{"compound": "low-density amorphous InGaZnO₄ (5.53 g/cm³)", "system": "O atom (bonded to 1 In, 1 Ga and 1 Zn; 3.84 Å from the defect) at interstitial H (charge -1; as a hydroxyl; nearest metals In at 2.5 Å, In at 2.7 Å, Ga at 2.9 Å, In at 3.0 Å and Ga at 3.0 Å)", "method": "DFT (r2SCAN)", "remark": "not checked against measurements; a learned potential made the glass; it may ionize in a larger cell; metals trap two of the electrons, and in HSE06 such forms are almost never as stable as charge +1; without the cell's charged background, about 0.2 eV higher per unit of positive charge; with the core hole its sign may differ", "initial-state O 1s binding-energy shift (relative to its element's mean in the defect-free film) [eV]": -0.20, "initial-state O 1s binding-energy shift (relative to the same atom without the defect) [eV]": -0.09}
{"compound": "amorphous In-Ga-Zn-O (In:Ga:Zn = 5:1:6)", "system": "O atom (bonded to 4 In; 3.97 Å from the defect) at interstitial H (charge -1; as a hydroxyl; nearest metals Zn at 2.4 Å, In at 2.6 Å, In at 2.8 Å, In at 2.9 Å and In at 3.1 Å)", "method": "DFT (r2SCAN)", "remark": "not checked against measurements; a learned potential made the glass; metals trap two of the electrons, and in HSE06 such forms are almost never as stable as charge +1; includes a lasting rearrangement of the glass; without the cell's charged background, about 0.2 eV higher per unit of positive charge; with the core hole its sign may differ", "initial-state O 1s binding-energy shift (relative to its element's mean in the defect-free film) [eV]": 0.47, "initial-state O 1s binding-energy shift (relative to the same atom without the defect) [eV]": -0.18}
{"compound": "amorphous In-Ga-Zn-O (In:Ga:Zn = 5:1:3)", "system": "O atom (bonded to 2 In and 1 Ga; 2.64 Å from the defect) at an O vacancy holding two H (charge 0; as two H on metals; the missing O was bonded to 2 In and 1 Zn; nearest metals In at 2.1 Å, In at 2.1 Å, Zn at 2.2 Å, In at 3.2 Å and Zn at 3.2 Å)", "method": "DFT (r2SCAN)", "remark": "not checked against measurements; a learned potential made the glass; with the core hole its sign may differ", "initial-state O 1s binding-energy shift (relative to its element's mean in the defect-free film) [eV]": -0.25, "initial-state O 1s binding-energy shift (relative to the same atom without the defect) [eV]": -0.05}
{"compound": "amorphous In-Ga-Zn-O (In:Ga:Zn = 1:1:4)", "system": "O atom (neighbours Zn at 1.90 Å (which has 4 O), Zn at 1.97 Å (4 O), Zn at 1.98 Å (3 O), Zn at 1.99 Å (5 O); 3.06 Å from the defect) at an O vacancy holding one H (charge +1; as H on metal; the missing O was bonded to 4 Zn; nearest metals Zn at 2.0 Å, Zn at 2.0 Å, Zn at 2.0 Å, Zn at 3.0 Å and Zn at 3.4 Å)", "method": "DFT (r2SCAN)", "remark": "not checked against measurements; a learned potential made the glass; without the cell's charged background, about 0.2 eV higher per unit of positive charge; with the core hole its sign may differ", "initial-state O 1s binding-energy shift (relative to its element's mean in the defect-free film) [eV]": 0.47, "initial-state O 1s binding-energy shift (relative to the same atom without the defect) [eV]": 0.46}